Computed values

r2SCAN predicts that V<sub>2</sub>CoRhGe<sub>2</sub> (Pm) has an effective mass of holes in the b direction of 1.5 mₑ, a hole effective mass m<sub>h</sub>* at 4° from [100] of 1.9 mₑ and a valence-band hole effective mass at an angle of 4° to the reciprocal axis c* of 4.1 mₑ. r²SCAN+rVV10 gives K<sub>2</sub>MnGeSe<sub>4</sub> (I-42m) a hole eff. mass (ab plane) of 5.3 mₑ and a hole effective mass along c of 2.3 mₑ.